Computed values

CsCl-type CoSc; r2SCAN meta-GGA; enthalpy of formation -0.29 eV atom⁻¹
SiV4 (C2/c); r2SCAN meta-GGA; enthalpy of formation -0.42 eV atom⁻¹
O7Si2W (P42/mmc); r2SCAN+rVV10; calculated density 3.64 g cm⁻³; formation energy ΔEcp relative to the most competing phases 239 meV/atom; cohesive energy 6.32 eV atom⁻¹
O6Ru2Zr (Pnnm); r2SCAN meta-GGA; enthalpy of formation -1.96 eV atom⁻¹
In5Mg3RuTc (Cmcm), NM calculation; r2SCAN meta-GGA; calculated density 6.31 g cm⁻³; cohesive energy 3.10 eV atom⁻¹; DOS at EF 0.284 per eV per atom
Cs6GaSb3 (P21/m); HSE06 hybrid DFT; bulk modulus K at the HSE06 level 11 GPa; HSE06 shear modulus G 7 GPa; HSE06 Young's modulus 17 GPa
Ni5Pt2 (C2/m), (31-1) surface; r2SCAN meta-GGA; workfunction 4.96 eV
AuGe2RhS6 (Pc); r2SCAN+rVV10; calculated density 5.06 g cm⁻³; formation energy ΔEcp relative to the most competing phases 23 meV/atom; cohesive energy 4.03 eV atom⁻¹
AgInSe4Zn2 (P-3m1); HSEsol; calculated minimum vertical gap between the valence and conduction bands 0.30 eV; calculated density 5.99 g cm⁻³; formation energy ΔEcp relative to the most competing phases 53 meV/atom
V2O5 (C2/c); r2SCAN meta-GGA; modulus of rigidity (G) 18 GPa; Young's modulus 45 GPa
Mn2O4Si (R-3); r2SCAN+U; calculated density 3.52 g cm⁻³; formation energy ΔEcp relative to the most competing phases 9 meV/atom [expt.: Mn2O4Si (tephroite, Pnma): density = 4.043 g/cm³]
Rh2P (Fm-3m); r2SCAN meta-GGA; minimum optical phonon frequency at q = 0 251 cm-1; highest Γ-point phonon frequency without LO–TO splitting 324 cm-1
AuGa2InO6 (C2/m); r2SCAN meta-GGA; magnetic moment per atom 0.00 μB per atom
Al3CuO6 (Cm); r2SCAN meta-GGA; calculated minimum vertical gap between the valence and conduction bands 1.36 eV
Al6O8(O2) (C2/m); r2SCAN meta-GGA; calculated minimum vertical gap between the valence and conduction bands 5.53 eV
GeP4Si2 (I-42m); r2SCAN+rVV10; V/N 19.3 Å3/atom